Simulation summary

Calculations on RbMgAs in P4/nmm with PBEsol+D3(BJ) (remark: without LO-TO splitting) yield a highest zone-center phonon of 307 cm⁻¹.

Calculations on ordered In₀.₅Ga₀.₂₅Al₀.₂₅Sb in Amm2 (-0.5% isotropic strain within the (001) plane) with MACE-MPA-0 (machine-learned potential) (remark: without LO-TO splitting) yield a highest zone-center phonon of 282 cm⁻¹.

Calculations on Al₃In₃N₃P₂As in P1 with PET-OMat-S (machine-learned potential) (remark: without LO-TO splitting) yield a highest zone-center phonon of 626 cm⁻¹.

With vdW-DF3-opt2, we obtain for P₂Se₃ (diphosphorus triselenide) in P3̄m1 (remark: without LO-TO splitting) a highest zone-center phonon of 359 cm⁻¹.

With SevenNet-0 (machine-learned potential), we obtain for Pt7In3 in C2/m (remark: without LO-TO splitting) a highest zone-center phonon of 153 cm⁻¹.

With EAM (force field), we obtain for the Zr-Fe-Co compound Zr₂FeCo₂ in Immm (remark: without LO-TO splitting) a highest zone-center phonon of 359 cm⁻¹.

With SevenNet-0 (machine-learned potential), we obtain for Ba₂CuO₂F in R3̄m (remark: without LO-TO splitting) a highest zone-center phonon of 626 cm⁻¹.

Calculations on the Pd-Cd compound Pd₈Cd in I4/mmm with GFN1-xTB (tight binding) (remark: without LO-TO splitting) yield a highest zone-center phonon of 163 cm⁻¹.

Calculations on In3GaAs3Sb in Amm2 with SOGGA11 (remark: without LO-TO splitting) yield a highest zone-center phonon of 257 cm⁻¹.

Calculations on the Hf-Pd-Sn compound HfPd₆Sn in P4/mmm with PET-OMat-S (machine-learned potential) (remark: without LO-TO splitting) yield a highest zone-center phonon of 191 cm⁻¹.

Calculations on the Au-Ag-Cu-Al compound Au₄AgCuAl₂ in R3̄m with MACE-MPA-0 (machine-learned potential) (remark: without LO-TO splitting) yield a highest zone-center phonon of 199 cm⁻¹.

Calculations on Mo4Fe in I4/m with PET-OMat-S (machine-learned potential) (remark: without LO-TO splitting) yield a highest zone-center phonon of 247 cm⁻¹.

With PET-OMat-S (machine-learned potential), we obtain for the sodium lanthanum chloride Na₃LaCl₆ in R3 (remark: without LO-TO splitting) a highest zone-center phonon of 239 cm⁻¹.

With PET-OMAD-S (machine-learned potential), we obtain for Ti4C3As in R-3m (remark: without LO-TO splitting) a highest zone-center phonon of 663 cm⁻¹.

With GGA-PBEsol, we obtain for Li₂Ba₇Cd₂P₁₂O₄₀ in P1̄ (remark: without LO-TO splitting) a highest zone-center phonon of 1218 cm⁻¹.

Calculations on the Zr-Ru-Co-Al compound ZrRuCoAl in F4̄3m with GGA-PBEsol (remark: without LO-TO splitting) yield a highest zone-center phonon of 299 cm⁻¹.